Simulation summary

## Ti3Al3C5 in No. 194
rev-vdW-DF2 results
remark: doubtful: it includes the strain energy of another functional's geometry
formation enthalpy: -0.56 eV/atom

## GeSi3O8 in No. 47, 10 GPa
GLLB-SC results
electron effective mass: 0.50 m0

## TiSiC2 in No. 156
DFT-PBEsol results
Debye characteristic temperature from elastic data: 676.5 K

## Nb3Ta3Al2 in No. 155
DFT-PBEsol results
remark: doubtful
a-axis lattice constant: 7.291 Å
cell parameter along the c axis: 8.882 Å